Simulation summary

compound	symmetry	lab value	functional	result
LiMnAlF6	R3	LiMnAlF6 (trigonal): density = 3.45 g/cm³ (X-ray density)	DFT-PBE	ρ 3.23 g/cm3; E_hull (compound itself excluded from the hull) 45 meV/atom; crystal binding energy relative to isolated atoms 4.73 eV atom⁻¹
K3As5O9	P31m	-	DFT-r2SCAN	ρ 3.14 g/cm3; E_hull (compound itself excluded from the hull) 33 meV/atom; crystal binding energy relative to isolated atoms 4.01 eV atom⁻¹
Se3I2Br2	C2/m	-	r2SCAN+rVV10	ρ 4.45 g/cm3; E_hull (compound itself excluded from the hull) 58 meV/atom; crystal binding energy relative to isolated atoms 2.00 eV atom⁻¹
Bi2MgHgS5	C2/m	-	DFT-r2SCAN	ρ 6.11 g/cm3; E_hull (compound itself excluded from the hull) 36 meV/atom; crystal binding energy relative to isolated atoms 3.03 eV atom⁻¹
Na6BiAs	P4/nmm	-	r2SCAN+rVV10	ρ 3.58 g/cm3; E_hull (compound itself excluded from the hull) 30 meV/atom; crystal binding energy relative to isolated atoms 2.04 eV atom⁻¹
Ti3CO2	Immm	-	DFT-PBE	ρ 5.16 g/cm3; E_hull (compound itself excluded from the hull) -17 meV/atom; crystal binding energy relative to isolated atoms 6.97 eV atom⁻¹; DOS at E_F 0.47 per eV per atom
GdMgGa	P-62m	-	DFT-r2SCAN	ρ 6.06 g/cm3; E_hull (compound itself excluded from the hull) -53 meV/atom; crystal binding energy relative to isolated atoms 3.39 eV atom⁻¹; DOS at E_F 0.14 per eV per atom
Mn3WO6	R3	-	r2SCAN+U+rVV10	ρ 6.48 g/cm3; E_hull (compound itself excluded from the hull) 11 meV/atom
TiNi3Rh3B3	P63mc	-	DFT-r2SCAN	ρ 8.78 g/cm3; E_hull (compound itself excluded from the hull) 43 meV/atom; crystal binding energy relative to isolated atoms 5.83 eV atom⁻¹; DOS at E_F 0.59 per eV per atom
LiSrP	Pnma	-	DFT-PBE	ρ 3.19 g/cm3; E_hull (compound itself excluded from the hull) -56 meV/atom; crystal binding energy relative to isolated atoms 3.23 eV atom⁻¹
Li2Zr6Ru3Cl6	R-3	-	r2SCAN+rVV10	ρ 5.30 g/cm3; E_hull (compound itself excluded from the hull) 273 meV/atom; crystal binding energy relative to isolated atoms 5.16 eV atom⁻¹; DOS at E_F 0.56 per eV per atom
MnGa4	Im-3m	-	DFT-PBE	ρ 6.29 g/cm3; E_hull (compound itself excluded from the hull) -47 meV/atom; crystal binding energy relative to isolated atoms 3.05 eV atom⁻¹; DOS at E_F 0.29 per eV per atom
CaBe(CO3)2	I-42d	-	DFT-r2SCAN	ρ 2.77 g/cm3; E_hull (compound itself excluded from the hull) 13 meV/atom; crystal binding energy relative to isolated atoms 6.05 eV atom⁻¹
K2CoMnSe4	C222	-	DFT-r2SCAN	ρ 4.08 g/cm3; crystal binding energy relative to isolated atoms 3.31 eV atom⁻¹; DOS at E_F 0.27 per eV per atom
Pt3Cd	I4/mmm	-	DFT-r2SCAN	ρ 17.96 g/cm3; E_hull (compound itself excluded from the hull) 52 meV/atom; crystal binding energy relative to isolated atoms 4.72 eV atom⁻¹; DOS at E_F 1.14 per eV per atom
KPdCl3	Pnma	-	DFT-r2SCAN	ρ 3.53 g/cm3; E_hull (compound itself excluded from the hull) 30 meV/atom; crystal binding energy relative to isolated atoms 3.08 eV atom⁻¹; DOS at E_F 0.22 per eV per atom
Cs4NiO5	P-1	-	r2SCAN+U	ρ 4.54 g/cm3; E_hull (compound itself excluded from the hull) 34 meV/atom
HgAuSCl	P21/m	-	DFT-r2SCAN	ρ 7.21 g/cm3; E_hull (compound itself excluded from the hull) 45 meV/atom; crystal binding energy relative to isolated atoms 2.42 eV atom⁻¹
LiTl3Cl6	Fm-3m	-	rev-vdW-DF2	ρ 5.25 g/cm3; E_hull (compound itself excluded from the hull) 17 meV/atom
half-Heusler CePtBi	-	-	DFT-r2SCAN	ρ 11.16 g/cm3; E_hull (compound itself excluded from the hull) -96 meV/atom; crystal binding energy relative to isolated atoms 5.10 eV atom⁻¹
BiCuO2	P21/m	-	DFT-PBE	ρ 7.41 g/cm3; E_hull (compound itself excluded from the hull) 14 meV/atom; crystal binding energy relative to isolated atoms 3.96 eV atom⁻¹
KNi2GeP	Pnma	-	r2SCAN+rVV10	ρ 4.41 g/cm3; E_hull (compound itself excluded from the hull) 53 meV/atom; crystal binding energy relative to isolated atoms 4.06 eV atom⁻¹; DOS at E_F 0.38 per eV per atom
TbVO3	Pnma	-	r2SCAN+U	ρ 7.55 g/cm3
CrN	P-6m2	CrN (NaCl type, Fm-3m): cohesive energy = 5.14 eV per atom; CrN (cubic, Fm-3m): density = 6.14 g/cm³ (theoretical density)	DFT-r2SCAN	ρ 6.46 g/cm3; crystal binding energy relative to isolated atoms 4.67 eV atom⁻¹; DOS at E_F 0.366 per eV per atom
ZrNF	P3m1	-	rev-vdW-DF2	ρ 4.50 g/cm3
C2H8B6O9	P3121	-	r2SCAN+rVV10	ρ 1.36 g/cm3; E_hull (compound itself excluded from the hull) 44 meV/atom; crystal binding energy relative to isolated atoms 5.51 eV atom⁻¹
Cs2AuCrCl6	I4/mmm	-	r2SCAN+U	ρ 4.29 g/cm3; E_hull (compound itself excluded from the hull) 93 meV/atom
ScMn4Zn4Ga4	I4/mmm	-	DFT-r2SCAN	ρ 6.69 g/cm3; crystal binding energy relative to isolated atoms 2.83 eV atom⁻¹; DOS at E_F 0.434 per eV per atom
Cs3NiO2(O2)2	P-1	-	r2SCAN+U	ρ 3.80 g/cm3; E_hull (compound itself excluded from the hull) 44 meV/atom
LiAlH4	I-4	LiAlH4 (P21/c): density = 0.92 g/cm³, cohesive energy = 1472.7 kJ/mol, or 2.5439 eV per atom (standard enthalpy of atomisation at 298 K)	DFT-r2SCAN	ρ 0.68 g/cm3; E_hull (compound itself excluded from the hull) 49 meV/atom; crystal binding energy relative to isolated atoms 2.60 eV atom⁻¹
Sc2FeSi2	C2/m	-	DFT-r2SCAN	ρ 4.09 g/cm3; E_hull (compound itself excluded from the hull) -1 meV/atom; DOS at E_F 0.67 per eV per atom
W2Mn4BeB2	I4/mcm	-	DFT-r2SCAN	ρ 10.32 g/cm3; crystal binding energy relative to isolated atoms 5.20 eV atom⁻¹; DOS at E_F 0.30 per eV per atom